formula	symmetry	theory	V/N [Å^3/atom]
Rh5Be7	Immm, #71	r2SCAN	10
Bi(SO4)(OH)	P21/c, #14	r2SCAN	12
LaCo2Ga	Pmma, #51	r2SCAN	18
V12PdGe3	Pmmm, #47	r2SCAN	13